DFT results

Task: estimate the transition-state theory on HSE06-D3(BJ)//r²SCAN+rVV10 with a ωB97M-V cluster correction result for the etch step (*O)3SiBr + HCl(g) → (*O)2SiBrCl + *OH (HCl breaking the Si-O back bond) on α-cristobalite SiO2(101) at a single-silanol coverage of 4.9 groups/nm² (in-plane cell area of 1.63 nm²) (remark: r2SCAN+rVV10 missed its lab check on barriers).
Answer: log10 of the rate constant in s⁻¹ for reaction from the adsorbed state at 25 °C -21.2, log10 of the rate constant in s⁻¹ for reaction from the adsorbed state at 250 °C -7.0 and log10 of the rate constant in s⁻¹ for reaction from the adsorbed state at 600 °C 0.6